DFT results

[r2SCAN+D3(BJ)] SnF2O3S2 (P3121, no. 152): lattice constant a = 5.719 angstrom, lattice parameter c = 12.87 angstrom, mass density = 3.674 g/cc, average nearest-neighbor distance ⟨dNN⟩ = 1.705 angstrom
[rev-vdW-DF2] Pb5GeO8 (P-1, no. 2), (001) plane strained biaxially by +2%, remaining dimensions unchanged: E_strained − E_unstrained = 5.153 meV atom⁻¹, mean biaxial stress (tension positive) = 2.775 GPa
[r2SCAN] chalcopyrite AgGaS2 (I-42d), +0.8% biaxial strain in the (100) plane: hole effective mass (harmonic mean over directions) = 0.526 m₀, E_strained − E_unstrained = 0.528 meV atom⁻¹, mean biaxial stress (tension positive) = 0.528 GPa
[PBEsol] Pt5Ni (P4/mmm, no. 123), spins antiparallel between neighbouring (100) planes: DOS within ~0.4 eV of EF = 1.577 states/eV per atom, maximum local spin moment = 0.000 μB
[HSE06] RuPd2Si4 (R-3m), on the lattice of RuNi2Si4: theoretical bandgap energy = 0.00 eV
[HISS] SrPtH4 (Immm, no. 71), under +1.12% shear between [001] and [100]: theoretical bandgap energy = 2.85 eV
[HSE12s] PuIr3B2 (P6/mmm, no. 191): theoretical bandgap energy = 0.00 eV
[PET-MAD-S 1.6 (machine-learned potential)] Na3LaAs2 (P-3m1, no. 164): enthalpy of formation = -0.93 eV atom⁻¹
[vdW-DF2] Ca2CdZnSe4 (I-42m): theoretical bandgap energy = 1.22 eV
[r2SCAN+D3(BJ)] Cu2MoCl6 (R-3, no. 148), (0001) biaxial strain, ε = -1.5%: lattice constant a = 6.110 angstrom, lattice parameter c = 17.51 angstrom, mass density = 3.834 g/cc, average nearest-neighbor distance ⟨dNN⟩ = 2.223 angstrom, minimum distance from Cl to its nearest neighbors = 2.200 angstrom, d_max from Cl to its first coordination shell = 2.404 angstrom
[PBEsol] NaLiZnS2 (P3m1): bulk modulus = 43 GPa
[r2SCAN] Nb2Ru (I4/mcm): reflectance (589 nm) = 62.03 %, refractive index at a wavelength of 589 nm = 3.727, extinction coefficient κ (λ = 589 nm) = 4.114, refractive index at a wavelength of 193 nm = 1.262, extinction coefficient κ (λ = 193 nm) = 2.752